Simulation summary

Task: estimate the PBEsol result for NaPb2 (P-3m1, no. 164).
Answer: total magnetic moment per atom 0.00 Bohr magnetons per atom

Task: estimate the r²SCAN result for Ba3Ga2N4 (Pnna).
Answer: total magnetic moment per atom 0.00 Bohr magnetons per atom

Task: estimate the r²SCAN+rVV10 result for LaBN2 (P21).
Answer: total magnetic moment per atom 0.00 Bohr magnetons per atom

Q: What does r²SCAN give for MgPt3O6 (Cmmm, no. 65)?
A: The total magnetic moment per atom is 0.00 Bohr magnetons per atom.

Task: estimate the r²SCAN+rVV10 result for Al3Ge10P3 (Pmm2, no. 25).
Answer: total magnetic moment per atom 0.00 Bohr magnetons per atom

Task: estimate the r²SCAN result for ScCoB2 (Cmcm, no. 63).
Answer: total magnetic moment per atom 0.00 Bohr magnetons per atom

Q: What does PBEsol give for Li2HfPt3Be12 (Imm2, no. 44)?
A: The total magnetic moment per atom is 0.00 Bohr magnetons per atom.

Q: What does r²SCAN give for CoNi3Si8 (Pm-3m, no. 221)?
A: The total magnetic moment per atom is 0.00 Bohr magnetons per atom.

Task: estimate the r²SCAN+rVV10 result for PbSe (I41/amd, no. 141).
Answer: total magnetic moment per atom 0.00 Bohr magnetons per atom

Q: What does r²SCAN give for PbPdO2 (Imma)?
A: The total magnetic moment per atom is 0.00 Bohr magnetons per atom.

Task: estimate the r²SCAN result for ScRu4Si3 (R-3m).
Answer: total magnetic moment per atom 0.00 Bohr magnetons per atom

Task: estimate the r²SCAN result for AsP (Fm-3m, no. 225).
Answer: total magnetic moment per atom 0.00 Bohr magnetons per atom